Calculated properties

CdAl₄O₇ in C2/c, monoclinic by HSE06 hybrid DFT -> computed direct gap Eg^dir 4.92 eV
Sc7Si2Te2 in Imm2, (010) surface by r2SCAN meta-GGA (remark: on the Sc side of (010), next to Sc) -> r2SCAN activation energy for dissociation of adsorbed CH₄ 0.53 eV, r2SCAN CH₄(g) dissociative chemisorption barrier 0.36 eV, r²SCAN co-adsorption energy of adjacent CH₄ fragments -1.47 eV, DFT-r2SCAN transition-state energy for bond cleavage in CH₄ 0.36 eV
HgIn₂Se₃ in C2/m, monoclinic by G₀W₀@r2SCAN (with r2SCAN's spin-orbit coupling added) -> computed Eg^dir (G0W0+SOC) 2.20 eV, computed energy difference between the lowest direct and fundamental quasiparticle gaps (G₀W₀ including spin–orbit coupling) 0.08 eV
NaSc₃S₄ in P6₃/mmc, hexagonal by r2SCAN meta-GGA -> bulk elastic modulus 74 GPa
MgB7 in Imma by r2SCAN+rVV10 -> ρ 2.64 g/cc, decomposition energy ΔEd (compound minus competing phases) -32 meV/atom, cohesive energy 5.90 eV per atom; vs lab value: density = 2.59 g/cm³ (MgAlB14 type, powder)
BaTi₄O₉ in Pmmn, orthorhombic by r2SCAN meta-GGA -> ρ 4.50 g/cc, decomposition energy ΔEd (compound minus competing phases) 9 meV/atom, cohesive energy 6.67 eV per atom; vs lab value: density = 4.55 g/cm³ (298 K)
Cu₈Cd₃RhSn₄Te₈Se₈ in Imm2, orthorhombic by r2SCAN+rVV10 -> formation energy per atom -0.28 eV per atom
Pd₇Ag₂ in P-31m, trigonal by r2SCAN meta-GGA (remark: the magnetic order is undecided) -> net magnetic moment μ 0.20 μB/atom
PtCu₂Zn in P4/mmm, tetragonal, (212) surface by r2SCAN meta-GGA -> γ_surf 1.71 J/m²
Sr5ZrTi4O15 in R-3m by r2SCAN meta-GGA -> net magnetic moment μ 0.00 μB/atom
Ba6Pt3Au in P21/m by r2SCAN meta-GGA -> net magnetic moment μ 0.00 μB/atom
Au₆Zn₈Sn in R-3, rhombohedral, (11-23) surface by the study of adsorption in BEEF-vdW (on RPBE's structures) -> BEEF-vdW ensemble spread in ΔE_ads(OH) 0.30 eV, BEEF-vdW ensemble spread of the Cl* binding energy 0.21 eV, standard deviation of E_ads(Cl) − E_ads(OH) over the BEEF-vdW ensemble 0.13 eV
Cd₄OS₃ in Pmn2₁, orthorhombic, Na at the Cd position by the study of a defect (r2SCAN, against HSE06's band edges) -> ΔEf of the defect at midgap under optimal growth conditions for its formation 1.61 eV
Ag2NiMnO4 in P2/m, start: HSE06 by G₀W₀@HSE06 -> G0W0 quasiparticle band gap with an HSE06 starting point 1.82 eV, minimum direct quasiparticle gap within a single spin channel (G_0W_0, HSE06 starting point) 1.83 eV, spin splitting of the conduction band edge (HSE06+G0W0) 0.00 eV, VBM exchange splitting ΔEex (G₀W₀/HSE06) 0.00 eV
Pu₂Ga in P6₃/mmc, hexagonal by r2SCAN meta-GGA -> shear modulus G 30 GPa, Young modulus 76 GPa
half-Heusler ScPtSb in F-43m, cubic, face: (1 0 0) by a search for surface states (r2SCAN) (remark: may differ on a face or cut of like energy) -> computed part of the energy gap Eg taken up by surface states 0.75 eV
Zn₈Al₁₅BO₃₂ in R-3m, rhombohedral by r2SCANh -> formation energy per atom -2.83 eV per atom
zinc-blende BeS in F-43m by r2SCAN, Reuss's bound at 300 K -> r2SCAN Reuss-averaged bulk modulus at 300 K 93.7 GPa; vs lab value: bulk modulus = 105 GPa
InGa₃₅N₃₆ in P3m1, trigonal by r2SCANh -> net magnetic moment μ 0.00 μB/atom
ScAu2Al in Fm-3m by r2SCAN+rVV10 -> shear modulus G 24 GPa, Young modulus 68 GPa
Heusler Ni₂MnGe in Fm-3m, cubic by r2SCAN meta-GGA -> formation energy per atom -0.29 eV per atom
LiTi₂S₄ in C2/m, monoclinic, (100) surface by the study of adsorption in HSE06+D4 (starting from r2SCAN's structures) -> HSE06-D4 adsorption energy of OH 1.13 eV, Cl adsorption energy (HSE06+D4) -0.11 eV, HSE06+D4 adsorption energy difference ΔE_Cl* − ΔE_OH* -1.23 eV
NaCuO in I4/mmm, tetragonal by r2SCAN meta-GGA -> formation energy per atom -1.10 eV per atom
Hf2Mo3Si4 in Pnma by r2SCAN meta-GGA -> shear modulus G 109 GPa, Young modulus 277 GPa